[PBE+D3(BJ)] ordered W0.5Mo0.5Se0.25S1.75 (space group Cm), neutral S vacancy defect (site 4 of 7), 24-atom cell: average nearest-neighbor outward relaxation at the defect site = -0.048 Å, displacement d_max of the most displaced host atom = 0.058 Å
[PBEsol] LiCo3O6 (space group C2/m), neutral Co vacancy (site 1 of 2), 30-atom cell: average nearest-neighbor outward relaxation at the defect site = 0.131 Å, displacement d_max of the most displaced host atom = 1.581 Å
[PBE] Ti2MnMgO6 (space group R3), neutral Mg vacancy defect, 40-atom cell: average nearest-neighbor outward relaxation at the defect site = 0.173 Å, displacement d_max of the most displaced host atom = 0.214 Å
[PBE+D3(BJ)] ordered In0.25Ga0.75Se0.5S0.5 (space group P3m1), neutral S vacancy defect (next to 3 Ga), 32-atom cell: average nearest-neighbor outward relaxation at the defect site = -0.128 Å, displacement d_max of the most displaced host atom = 0.128 Å
[PBEsol] Ti2InLiO6 (space group R3), neutral In vacancy defect, 40-atom cell: average nearest-neighbor outward relaxation at the defect site = 0.148 Å, displacement d_max of the most displaced host atom = 0.406 Å
[r2SCAN] TiMgO3 (space group C2/m), neutral Ti vacancy defect, 30-atom cell: average nearest-neighbor outward relaxation at the defect site = 0.213 Å, displacement d_max of the most displaced host atom = 0.624 Å
[r2SCAN] ordered Mg0.5Cd0.5Se0.25Te0.75 (space group Pmmm), neutral Se vacancy defect, 32-atom cell: average nearest-neighbor outward relaxation at the defect site = 0.272 Å, displacement d_max of the most displaced host atom = 0.327 Å
[PBE+D3(BJ)] ordered W0.5Mo0.5SSe (space group P3m1), neutral S antisite on the W site, 24-atom cell: average nearest-neighbor outward relaxation at the defect site = 0.080 Å, displacement d_max of the most displaced host atom = 0.140 Å
[PBEsol] SnAlLi5Ag (space group R3m), neutral Li vacancy defect (next to 3 Ag, 3 Al, 7 Li and 1 Sn), 32-atom cell: average nearest-neighbor outward relaxation at the defect site = -0.055 Å, displacement d_max of the most displaced host atom = 0.208 Å
[r2SCAN] Ge13Si (space group R3m), neutral Ge vacancy defect (site 4 of 13), 42-atom cell: average nearest-neighbor outward relaxation at the defect site = -0.306 Å, displacement d_max of the most displaced host atom = 0.365 Å
[PBE+D3(BJ)] pilsenite (Bi4Te3), neutral Te vacancy defect (3-fold site), 28-atom cell: average nearest-neighbor outward relaxation at the defect site = -0.203 Å, displacement d_max of the most displaced host atom = 0.216 Å
[PBE+D3(BJ)] BiSbSeTe2 (space group P1), neutral Bi vacancy defect (next to 1 Se and 5 Te), 30-atom cell: average nearest-neighbor outward relaxation at the defect site = -0.061 Å, displacement d_max of the most displaced host atom = 0.452 Å
[r2SCAN] NbGe3 (space group Pm-3n), neutral Nb vacancy defect, 32-atom cell: average nearest-neighbor outward relaxation at the defect site = 0.008 Å, displacement d_max of the most displaced host atom = 0.078 Å
[PBE] Al3In3PAs5 (space group Pmm2), neutral As vacancy defect (site 3 of 5), 24-atom cell: average nearest-neighbor outward relaxation at the defect site = -0.186 Å, displacement d_max of the most displaced host atom = 0.807 Å
[PBE+D3(BJ)] HfNCl (space group R-3m), neutral Cl-on-N antisite, under +1.6% of biaxial strain in the (0001) plane (on the ordered crystal's own axes), 24-atom cell: average nearest-neighbor outward relaxation at the defect site = 0.309 Å, displacement d_max of the most displaced host atom = 0.332 Å
[PBEsol] ordered In0.5Al0.5GaO3 (space group Cm), neutral Ga vacancy defect (site 2 of 2), 30-atom cell: average nearest-neighbor outward relaxation at the defect site = 0.173 Å, displacement d_max of the most displaced host atom = 0.335 Å
[rev-vdW-DF2] Ti2OSSe (space group P-6m2), neutral S vacancy defect (6-fold site), 30-atom cell: average nearest-neighbor outward relaxation at the defect site = 0.053 Å, displacement d_max of the most displaced host atom = 0.091 Å
[PBEsol] In5GaP4As2 (space group P1), neutral As vacancy (next to 4 In), 24-atom cell: average nearest-neighbor outward relaxation at the defect site = -0.191 Å, displacement d_max of the most displaced host atom = 0.502 Å
[PBE+D3(BJ)] Ga3Se2S (space group Cm), neutral Ga vacancy defect (site 6 of 6), 36-atom cell: average nearest-neighbor outward relaxation at the defect site = -0.303 Å, displacement d_max of the most displaced host atom = 1.195 Å
[PBE] Ga3As2Sb (space group Cm), neutral Sb antisite on the As site, 30-atom cell: average nearest-neighbor outward relaxation at the defect site = 0.134 Å, displacement d_max of the most displaced host atom = 0.141 Å
[PBE] ZnSiO3 (space group C2/m), neutral Zn-on-Si antisite, 30-atom cell: average nearest-neighbor outward relaxation at the defect site = 0.237 Å, displacement d_max of the most displaced host atom = 0.351 Å
[PBE] A15 Nb3Ge, neutral Nb vacancy defect, 32-atom cell: average nearest-neighbor outward relaxation at the defect site = 0.004 Å, displacement d_max of the most displaced host atom = 0.198 Å
[PBE] GaAlP2 (space group P-4m2), neutral Al-on-Ga antisite, 32-atom cell: average nearest-neighbor outward relaxation at the defect site = -0.005 Å, displacement d_max of the most displaced host atom = 0.005 Å
[PBE] ordered Si0.5Ge0.5 (space group P-6m2), neutral Ge vacancy defect (next to 4 Ge), 32-atom cell: average nearest-neighbor outward relaxation at the defect site = -0.199 Å, displacement d_max of the most displaced host atom = 0.435 Å